At the r2SCAN on r2SCAN+rVV10 geometries level, an unsupported 8-cation-layer (011) slab cleaved from ferroelectric o-Hf0.5Zr0.5O2 (Pca21) (polar axis along c, alternating Hf and Zr planes, 3 HCl adsorbed per 37 Å² surface cell on each side) (remark: not checked against measurements; includes the effect of the field from its faces' net charge; it may have no barrier to the lower form; only metastable) shows an excess energy per surface area (mean of both faces, relative to the crystal and free HCl at 0 K) of 0.107 J/m² and an energy relative to the bulk monoclinic (P21/c) phase and free HCl at 0 K of 85.8 meV per cation.
At the optB88-vdW//rev-vdW-DF2 level, the reaction cyclo[CH2CH2CH2CH2CH]* → cyclo[CH2CH2CH2CHCH]* + H* on Si-terminated ZrSi2(021) (axes c < a < b) (remark: not checked against measurements) shows a reaction energy (each species adsorbed separately) of 0.13 eV.
At the transition-state theory on HSE06-D3(BJ)//r2SCAN+rVV10 level, the reaction SiH2CH3* → SiH2* + CH3* (decomposition of an adsorbed fragment; the group's CH3 moves to a surface Si atom that is three or more bonds from its site, and its Si atom bonds to a surface Ge atom that is two bonds from its site) at the two atoms of one dimer (Si-SiH2CH3 and Si-H) on Si0.5Ge0.5(001)-(2×1) at the Si in-plane lattice parameter (ε = −2.0%), otherwise clean (A = 2.36 nm² per surface cell) (remark: r2SCAN+rVV10 missed its lab check on barriers; a state with two lone dangling bonds may have a lower, spin-polarized form; one random arrangement of the alloy) shows a log10 of the rate constant of crossing the barrier in s⁻¹ (from the start of the path, 400 °C) of 2.6, a log10 of the rate constant of crossing the barrier in s⁻¹ (from the start of the path, 600 °C) of 4.8, a log10 of the rate constant of crossing the barrier in s⁻¹ (from the start of the path, 800 °C) of 6.2 and a log10 of the rate constant of crossing the barrier in s⁻¹ (from the start of the path, 1000 °C) of 7.1.
According to DD-PBE0, the nitrogen-on-oxygen substitutional defect in amorphous indium-gallium-zinc oxide (In:Ga:Zn molar ratio of 3:2:1) (O position with first-shell Ga at 1.88, 1.89 Å and In at 2.25, 2.29 Å in the undefected host, EF at the CB minimum, (1/2)N2 and (1/2)O2 as energy references) (remark: a learned potential made the glass; not checked against measurements, and a related check on crystals missed; one site in one model) has a formation energy (charge +1) of 5.94 eV and a formation energy (charge -1) of 3.53 eV.